Simulation summary

Crystal; Symmetry; Case; Functional; Result; experiment
InAl2As3; P3m1; -; PBE+D4; bulk modulus 66 GPa; -
příbramite (CuSbSe2); Pnma; under biaxial strain of +1.5% in the (001) plane; PBE; volume 24.9 Å³/atom; -
W; P63/mmc; -; r2SCAN; "density of states within about 0.2 eV of the Fermi level 0.865 states/eV per atom; mean Fermi velocity 5.426 10⁵ m/s"; -
LaYO3; P3m1; -; PBE; "elastic constant C33 141.1 GPa; elastic constant C44 62.38 GPa; Poisson's ratio (Hill average) 0.383; longitudinal speed of sound in a polycrystal 5.184 km/s; transverse speed of sound in a polycrystal 2.261 km/s; elastic Debye temperature 306.8 K"; -
SnTiPb2O6; P4mm; -; WC; mean electron effective mass 0.76 m_e; -
ordered In0.75Ga0.25Se; I-42m; -; r2SCAN; volume 27.2 Å³/atom; -
In; I4/mmm; -; WC; "elastic constant C33 42.88 GPa; elastic constant C44 9.46 GPa; Poisson's ratio (Hill average) 0.464"; C33 = 45.15 GPa (bct, single crystal, 300 K), C44 = 6.52 GPa (tetragonal, single crystal), Poisson's ratio = 0.46 (298 K)
AlB2-type TaB2; -; under biaxial strain of -0.75% in the (0001) plane; PBE; "lattice constant a 3.074 Å; lattice constant c 3.350 Å; density 12.27 g/cm³; mean distance to the nearest neighbour 1.997 Å; shortest distance from Ta to its first shell of neighbours 2.440 Å; longest distance from Ta to its first shell of neighbours 2.440 Å"; "unstrained TaB2 (AlB2 type, P6/mmm): density = 12.6 g/cm³ (X-ray); unstrained TaB2 (hexagonal, P6/mmm): a = 3.1, c = 3.3 Å"
B20 RuSi; -; under biaxial strain of -1.5% in the (001) plane; PBEsol; lowest optical phonon at the zone centre (negative if imaginary) 164.2 cm⁻¹; -
MnVO3; P21/c; -; r2SCAN; largest spin moment on one atom 4.470 μB; -
GaAlSb2; P-4m2; -; PBE; elastic Debye temperature 264.2 K; -
InRbH4; I-4m2; -; PBEsol; volume 18.2 Å³/atom; -